Calculated properties

According to DFT-r2SCAN, NaAmO2(CO3) (P63/mmc) has a minimum carbon–oxygen bond distance d_min of 1.29 Å, a minimum americium–oxygen bond distance d_min of 1.80 Å and a minimum sodium–oxygen bond distance d_min of 2.82 Å.
At the r2SCAN+U+rVV10 level, TlCaVBr6 (C2/c) shows an electron effective mass of 3.30 m_0.
According to DFT-r2SCAN, Sr3La3Si4 (Amm2) has a logarithmic derivative of the magnetic moment with respect to volume of 1.10 and a K of 47.4 GPa.
At the DFT-r2SCAN level, ScNiP (P21/m) shows a volume-specific absorption cross-section σ_abs/V of a small sphere in H₂O (400–700 nm) of 12 μm²/μm³ and a volume-specific absorption cross-section σ_abs/V of a small sphere in H₂O (700–1350 nm) of 3.7 μm²/μm³.
At the DFT-HSE06 level, Ra3Pa2O7 (I4/mmm) shows a calculated bandgap energy of 0.68 eV.
At the DFT-HSE06 level, Cs3Sb2I9 (P-3m1) shows a calculated minimum direct band gap of 1.87 eV, a calculated band gap in the presence of spin-orbit coupling of 1.69 eV and a calculated minimum direct band gap with spin-orbit coupling of 1.71 eV. In experiments on Cs3Sb2I9 (P-3m1), the band gap is 2.04 eV (2D layered, approximate).
According to DFT-r2SCAN, Y3Zn8Ga3 (Immm) has a CIE 1976 lightness of 81, a CIELAB a* (+ red, − green) of -1, a b* of 5 and a CIE 1976 a,b chroma of 5.
At the DFT-r2SCAN level, Na3Tl3CoO8 (R-3m) shows a per-atom electron population of the occupied Tl(6s) states of 0.8, an occupied Tl 6s band center relative to the valence band maximum of -5.49 eV, a per-atom electron population of the occupied Tl(6p) states of 0.7, an occupied Tl 6p band center relative to the valence band maximum of -3.26 eV, a per-atom electron population of the occupied Co(3d) states of 6.9 and an occupied Co 3d band center relative to the valence band maximum of -2.65 eV.
According to r2SCAN+rVV10, AgAuCl4 (C2/c) has a pressure coefficient of the band gap dE_g/dP of -105 meV/GPa, a calculated V(dE_g/dV) of 2.03 eV, a calculated direct band gap deformation potential ∂Eg,dir/∂ln V of 2.03 eV and a K of 19.4 GPa.
According to DFT-r2SCAN, BaTeF6 (Fdd2) has a pressure coefficient of the band gap dE_g/dP of 8.6 meV/GPa, a calculated V(dE_g/dV) of -0.29 eV, a calculated direct band gap deformation potential ∂Eg,dir/∂ln V of -0.03 eV and a K of 33.9 GPa.
At the DFT-r2SCAN level, TaRu5Ga4 (P4/mmm) shows a real part of the dielectric constant at a wavelength of 633 nm of 11 and an imaginary relative permittivity (2nk) at 633 nm of 16.
At the DFT-r2SCAN level, pseudowollastonite (CaSiO3) (C2/c) shows a bulk modulus of 89 GPa. Experiment gives CaSiO3 (cubic perovskite, Pm-3m) a bulk modulus of 232 GPa (extrapolated to zero pressure, with K' = 4.8, multiple-anvil P-V-T).
At the DFT-r2SCAN level, HfRh6Ge4 (P-6m2) shows an unscreened Drude plasma energy of 3.11 eV, a smallest eigenvalue of the unscreened plasma frequency tensor of 2.79 eV, a lowest plasmon frequency of 20.62 eV, a fraction of incident sunlight absorbed by an opaque specimen of 45 %, a visible transmittance T_vis at a film thickness of 10 nm of 22 % and a spectral extent of optical hyperbolicity of 0.00 eV.
At the DFT-r2SCAN level, TiFeCo2Ir2Ga2 (P-4m2) shows a net spin moment of 0.75 μ_B/atom.
According to DFT-r2SCAN, Zr2FeGe2 (P4/mbm) has a ρλ product along the least favorable axis of 42.0 ×10⁻¹⁶ Ω m².
At the DFT-r2SCAN level, Pr3Os (Pnma) shows a volume-specific absorption cross-section σ_abs/V of a small sphere in H₂O (400–700 nm) of 13 μm²/μm³ and a volume-specific absorption cross-section σ_abs/V of a small sphere in H₂O (700–1350 nm) of 4.8 μm²/μm³.
According to DFT-r2SCAN, dibarium germanate (Ba2GeO4) (P21/c) has a per-atom electron population of the occupied Ba(5p) states of 5.9, an occupied Ba 5p band center relative to the valence band maximum of -10.36 eV, a per-atom electron population of the occupied Ge(4s) states of 0.5, an occupied Ge 4s band center relative to the valence band maximum of -5.71 eV, a per-atom electron population of the occupied Ge(4p) states of 1.0 and an occupied Ge 4p band center relative to the valence band maximum of -2.97 eV.
According to DFT-r2SCAN, RhPtGa (Pnma) has a local magnetic moment on Rh of 0.26 μ_B and a local magnetic moment on Pt of 0.09 μ_B.
According to DFT-r2SCAN, CaY3Cu4 (R-3m) has a 450 nm reflectance of 31 %, a 550 nm reflectance of 37 %, a 633 nm reflectance of 50 % and a 650 nm reflectance of 58 %.
At the DFT-r2SCAN level, ZrNb2Ge2 (P4/mbm) shows an Im ε_inter at ħω = 3 eV of 17 and an Im ε_inter at ħω = 5 eV of 13.
According to DFT-HSE06, K3PmTb2Te6 (C2/m) (remark: 4f levels left out) has a calculated minimum direct band gap of 2.53 eV, a calculated band gap in the presence of spin-orbit coupling of 1.58 eV and a calculated minimum direct band gap with spin-orbit coupling of 2.40 eV.
According to DFT-r2SCAN, Bi2Pd3RhO8 (P-1) has a main component Vzz of the EFG tensor at Bi of -31.9 ×10²¹ V/m², an EFG asymmetry (Bi) of 0.51, a Bi quadrupolar coupling magnitude of 326 MHz, a highest NQR transition frequency for Bi of 53.1 MHz, a main component Vzz of the EFG tensor at Rh of 4.86 ×10²¹ V/m² and an EFG asymmetry (Rh) of 0.73.
At the DFT-HSE06 level, Sr2Pt4Si3 (I-4m2) shows a calculated bandgap energy of 0.00 eV.
At the DFT-r2SCAN level, Zr2Al3C4 (P63/mmc) shows a CIE 1976 lightness of 65, a CIELAB a* (+ red, − green) of -6, a b* of 5 and a CIE 1976 a,b chroma of 8.